Calculated properties

r2SCAN meta-GGA predicts that NbTiCN in P2/m (on the lattice of VTiCN) has a DOS within ~0.2 eV of E_F of 0.285 states/eV per atom.
r2SCAN meta-GGA predicts that monoclinic ScInNb₂S₈ in P2 (remark: doubtful) has a CBM effective mass of 0.77 m₀.